Calculated properties

With hybrid DFT (HSE06), we obtain for Al4HfTi2 (I4/mmm) a minimum optical phonon frequency ω_min at the Γ point (imaginary modes negative) of 103.1 cm⁻¹. Calculations on RuRh4Ti5 (P4/mmm) with hybrid DFT (HSE06) yield a minimum optical phonon frequency ω_min at the Γ point (imaginary modes negative) of 60.53 cm⁻¹. With PET-MAD-S 1.6+D3(BJ) (machine-learned potential), we obtain for CaGaNbOs (F-43m) a G_Hill of 47.82 GPa, a VRH-averaged elastic modulus E of 130.6 GPa, an elastic tensor component C11 of 215.1 GPa, an elastic tensor component C12 of 134.8 GPa, an elastic tensor component C44 of 53.72 GPa and a ν_VRH of 0.365. Calculations on Ca2HgNSb (P4/mmm) with TM yield a cell volume per atom of 21.6 A^3/atom.